DFT results

Li3Sb (lithium antimonide) (Pm-3m) was studied in optB88-vdW, where its average DOS within approximately ±0.2 eV of the Fermi level equals 0.454 states/eV per atom. A (100) slab of SrAl4 (ca. 9 Å thick) was studied in PW91 (remark: doubtful), where its average DOS within approximately ±0.2 eV of the Fermi level equals 0.410 states/eV per atom. The (010) surface plane of TiAs2 (titanium diarsenide) (Pnnm) (16.4 Å thick layer) was studied in GGA-PBEsol, where its average DOS within approximately ±0.2 eV of the Fermi level equals 0.485 states/eV per atom. Within GGA-PBEsol, a (100) slab of PdNiGeSi (~8 Å thick, indexed on the ordered crystal's axes, outermost Ge replaced by Zr) is found to have an average DOS within approximately ±0.2 eV of the Fermi level of 0.311 states/eV per atom. The (010) surface plane of MoP2 (molybdenum diphosphide) (Cmc2_1) (11.1 Å thick layer) was studied in GGA-PBEsol, where its average DOS within approximately ±0.2 eV of the Fermi level equals 0.260 states/eV per atom. A 2D form of WReS3Te (P2_1/m) (2-layer) was studied in r2SCAN+rVV10, where its average DOS within approximately ±0.2 eV of the Fermi level equals 0.416 states/eV per atom. Within r2SCAN+rVV10, the (11-20) surface plane of Co3Si2 (P-6m2) (7.5 Å thick layer) is found to have an average DOS within approximately ±0.2 eV of the Fermi level of 0.657 states/eV per atom, a spin polarisation of the electronic states near the Fermi level of -29.74 % and a largest local magnetic moment (spin contribution) of 1.237 Bohr magnetons. Within r2SCAN+D3(BJ)-ATM, the (10-11) surface of rhombohedral Bi (R-3m) (15.1 Å film) (remark: doubtful) is found to have an average DOS within approximately ±0.2 eV of the Fermi level of 0.197 states/eV per atom. Within r²SCAN, the (010) surface plane of NiGe (nickel germanide) (Pmmn) (8.4 Å thick layer) is found to have an average DOS within approximately ±0.2 eV of the Fermi level of 0.336 states/eV per atom. Within GGA-PBE, the (11-20) surface of TaAl (P-6m2) (4.4 Å film) is found to have an average DOS within approximately ±0.2 eV of the Fermi level of 0.719 states/eV per atom. Within r²SCAN, the (10-10) surface plane of MoN (molybdenum mononitride) (P6_3/mmc) (12.3 Å thick layer) is found to have an average DOS within approximately ±0.2 eV of the Fermi level of 0.509 states/eV per atom. WMoSi4 (Cmmm) was studied in GGA-PBE (remark: doubtful), where its average DOS within approximately ±0.2 eV of the Fermi level equals 0.087 states/eV per atom. fcc rhodium was studied in PBE+SOC, where its average DOS within approximately ±0.2 eV of the Fermi level equals 1.282 states/eV per atom and its average electron speed at the Fermi level equals 6.049 10⁵ m/s. SnSi4CGe4 (Imm2) was studied in GGA-PBE, where its average DOS within approximately ±0.2 eV of the Fermi level equals 0.112 states/eV per atom, its VRH shear modulus G equals 50.31 GPa, its Hill-averaged Young's modulus equals 124.2 GPa, its Poisson's ratio from the Hill-averaged bulk and shear moduli equals 0.234, its Vickers hardness predicted by an empirical model equals 7.597 GPa and its aggregate compressional wave velocity VP equals 5.810 km s⁻¹. Within r²SCAN, the (111) surface plane of Pt3Cd (Pm-3m) (11.5 Å thick layer) is found to have an average DOS within approximately ±0.2 eV of the Fermi level of 0.945 states/eV per atom. Within PBEsol+D3(BJ), the (110) surface plane of β-brass (CuZn) (10.5 Å thick layer) is found to have an average DOS within approximately ±0.2 eV of the Fermi level of 0.352 states/eV per atom. Within GGA-PBEsol, the (110) surface of ScHfCu2 (P4/mmm) (4.5 Å film) is found to have an average DOS within approximately ±0.2 eV of the Fermi level of 1.294 states/eV per atom. LaCuSbO (P4/nmm) was studied in PBE+D3(BJ), where its average DOS within approximately ±0.2 eV of the Fermi level equals 0.321 states/eV per atom. Within GGA-PBEsol, CuFeSe2 (copper iron selenide) (P3m1) is found to have an average DOS within approximately ±0.2 eV of the Fermi level of 1.055 states/eV per atom, an average electron speed at the Fermi level of 1.924 10⁵ m/s, a spin polarisation of the electronic states near the Fermi level of -36.32 % and a largest local magnetic moment (spin contribution) of 3.173 Bohr magnetons. The (100) surface of RhCo (Pmmn) (9.1 Å film) was studied in optB88-vdW, where its average DOS within approximately ±0.2 eV of the Fermi level equals 1.661 states/eV per atom, its spin polarisation of the electronic states near the Fermi level equals -12.36 % and its largest local magnetic moment (spin contribution) equals 1.843 Bohr magnetons. A (10-10) slab of SrIn2 (ca. 9 Å thick) was studied in WC (remark: doubtful), where its average DOS within approximately ±0.2 eV of the Fermi level equals 0.850 states/eV per atom. AlB2 (P6/mmm) was studied in GGA-PBE, where its average DOS within approximately ±0.2 eV of the Fermi level equals 0.125 states/eV per atom. The (010) surface of Pt2AuAg (C2/m) (4.2 Å film) was studied in WC, where its average DOS within approximately ±0.2 eV of the Fermi level equals 1.215 states/eV per atom. The (11-20) surface plane of NiCuAl3 (P-3m1) (4.1 Å thick layer) was studied in GGA-PBEsol (remark: doubtful), where its average DOS within approximately ±0.2 eV of the Fermi level equals 0.606 states/eV per atom.